Simulation summary

With r2SCAN meta-GGA, we obtain for PtMn7 [No. 187] (same cell size and shape as PtNi7) (remark: doubtful) a magnetization M of 0.25 μB per atom.